First-principles data

Within hybrid DFT (HSE06), LaYSe3 (space group Fdd2) is found to have a highest zone-center phonon frequency of the computed cell of 218.8 cm^-1 and a ΔE_mix vs. Fddd La₂Se₃ and Fddd Y₂Se₃ of 19.24 meV atom⁻¹.
Within PET-OMat-S (machine-learned potential), vanadium indium fluoride (VInF₃) (space group Pm3̄m) (biaxially strained by -1% in the (111) plane) is found to have a highest zone-center phonon frequency of the computed cell of 472.2 cm^-1, an E(ε) − E(0) of 0.821 meV atom⁻¹ and a mean in-plane stress σ∥ (positive = tensile) of -0.848 GPa.
ordered Mg₀.₂₅Zn₁.₇₅Si (space group P4̄3m) was studied in DFT (r2SCAN), where its highest zone-center phonon frequency of the computed cell equals 350.2 cm^-1 and its ΔE_mix vs. Fm3̄m Mg₂Si and Fm3̄m Zn₂Si equals 6.978 meV atom⁻¹.
ordered In₀.₅Ga₀.₅As₀.₂₅P₀.₇₅ (space group R3m) was studied in DFT (PBEsol), where its highest zone-center phonon frequency of the computed cell equals 457.7 cm^-1 and its ΔE_mix vs. R3̄m InGaP₂ and R3̄m InGaAs₂ equals 2.462 meV atom⁻¹.
Within B3LYP, magnesium metastannate (space group Amm2) is found to have a highest zone-center phonon frequency of the computed cell of 754.3 cm^-1.
Within SG4, KSeBiS (space group Cm) is found to have a highest zone-center phonon frequency of the computed cell of 347.7 cm^-1.
SrRu₂SiGe (space group I4mm) was studied in PET-OMat-S (machine-learned potential), where its highest zone-center phonon frequency of the computed cell equals 376.1 cm^-1 and its ΔE_mix vs. I4/mmm SrRu₂Ge₂ and I4/mmm SrRu₂Si₂ equals -2.017 meV atom⁻¹.
Within PET-MAD-S 1.6 (machine-learned potential), gold (space group Cmcm) is found to have a highest zone-center phonon frequency of the computed cell of 130.5 cm^-1.
Within PET-MAD-S 1.6 (machine-learned potential), the Ti-Pd compound TiPd₂ (space group Fmmm) is found to have a highest zone-center phonon frequency of the computed cell of 265.7 cm^-1.
Within DFT (r2SCAN), ordered Mg₀.₇₅Hg₀.₂₅S₀.₅Se₀.₅ (space group Pmm2) is found to have a highest zone-center phonon frequency of the computed cell of 343.6 cm^-1.
Ti₂HgI₂Br₂ (space group C2/m) was studied in DFT (LDA), where its highest zone-center phonon frequency of the computed cell equals 310.1 cm^-1.
indium monosulfide (space group C2/m) was studied in r2SCAN+D3(BJ), where its highest zone-center phonon frequency of the computed cell equals 311.3 cm^-1.